r2SCAN gives an O atom (bonded to 4 In; 3.44 Å from the defect) at an O vacancy (charge 0; the missing O was bonded to 3 In; nearest metals In at 1.8 Å, In at 2.0 Å, In at 2.6 Å, In at 3.5 Å and In at 3.8 Å) in amorphous In2O3 (remark: such values missed their lab check; a learned potential made the glass; the structure isn't a minimum in HSE06) a ¹⁷O quadrupole coupling constant (C_Q) of -2.05 MHz and an EFG asymmetry parameter η of 0.76.

r2SCAN predicts that an O atom (bonded to 1 In, 1 Ga and 1 Zn at 1.86 to 2.03 Å) in amorphous InGaZnO_x (In/Ga/Zn molar ratio 1/1/4) (defect-free, melt-quenched sample 5) (remark: such values missed their lab check; a learned potential made the glass) has a ¹⁷O quadrupole coupling constant (C_Q) of 4.56 MHz and an EFG asymmetry parameter η of 0.46.